Crystal	Case	Theory	Remark	Result
α-cristobalite SiO2(101) with single silanols (one OH per surface Si) at 4.9 per nm²	reaction O-AlMeCl* + H2O → O-AlCl(OH)* + CH4 (co-reactant's ligand exchange; following O-H* + AlMe2Cl → O-AlMeCl* + CH4; the grafted Al is bonded to one O and one OH of the surface), A = 1.63 nm² per surface cell	HSE06-D3(BJ)//r2SCAN+rVV10	r2SCAN+rVV10 missed its lab check on barriers	activation barrier (from the adsorbed state) 1.21 eV; transition-state energy (relative to the separated reactants) 0.11 eV; reverse barrier (from the adsorbed products) 1.66 eV
C2H4 adsorbed on H-terminated Si(100)-(2×1) with one H per dimer atom	intact molecule, surface coverage 0.85 nm^-2	rev-vdW-DF2//r2SCAN+rVV10	not checked against measurements; at best metastable, as a reacted form is lower in r2SCAN+rVV10	adsorption energy (negative if bound) -0.16 eV